Computed values

Task: estimate the PBE+D3(BJ) result for a neutral Se vacancy defect (site 1 of 7) in Pt3TiSSe7 (Pm) (24-atom cell).
Answer: DOS near EF (about ±0.4 eV) 0.300 states/eV per atom

Q: What does PBEsol give for a neutral Fe vacancy defect in L10 FePt (32-atom cell) (remark: not the ground state)?
A: The DOS near EF (about ±0.4 eV) is 1.106 states/eV per atom, the degree of spin polarisation around EF is -1.01 %, the net spin magnetic moment per cell is 4.137 Bohr magnetons and the maximum atom-resolved spin moment is 2.945 Bohr magnetons.

Task: estimate the PBEsol result for Ru3Ni (Pm-3m).
Answer: DOS near EF (about ±0.4 eV) 1.337 states/eV per atom, GH 166.5 GPa, E_VRH 424.3 GPa, highest phonon frequency at q = 0 for the cell used in the calculation 205.5 cm^-1, Drude plasma energy ħω_p averaged over directions 7.646 eV and bulk resistivity × MFP, directional mean 4.447 10⁻¹⁶ Ω m²

Task: estimate the LDA result for a neutral Si-on-Ru antisite in RuPdSi4 (R-3m) (24-atom cell).
Answer: DOS near EF (about ±0.4 eV) 0.356 states/eV per atom

Task: estimate the r2SCAN result for a sheet of NbS2.
Answer: DOS near EF (about ±0.4 eV) 0.686 states/eV per atom and highest phonon frequency at q = 0 for the cell used in the calculation 387.0 cm^-1

Q: What does revPBE give for BiSb3Te6 (Cm)?
A: The DOS near EF (about ±0.4 eV) is 0.091 states/eV per atom.

Q: What does MS2 give for Y at the Sc position in AlSc3 (P63/mmc) (16.7% Y)?
A: The DOS near EF (about ±0.4 eV) is 1.227 states/eV per atom.

Task: estimate the PBEsol result for Sn2CuAg5 (P21/m) (remark: doubtful).
Answer: DOS near EF (about ±0.4 eV) 0.241 states/eV per atom